Simulation summary

PBEsol run on zircon-type HfO4Si, C diffusing interstitially, path: the lowest for long-range travel along one line, charge -2 (remark: a rival form or path lies close; not checked against measurements) finished: migration volume (positive if pressure raises the barrier) = -7.9 Å³, strain derivative of the migration barrier for biaxial strain in the (001) plane (tensile positive) = 261 meV/%, min. dE_m/dε over orientations (uniaxial stress ∥ [100], tensile ε > 0) = 57 meV/%, largest (most positive) strain coefficient of the migration energy among orientations, under uniaxial tension along [100] = 188 meV/%